r²SCAN predicts that CsLiMgH4 (P-6) has a volume of 17.4 Å³ per atom.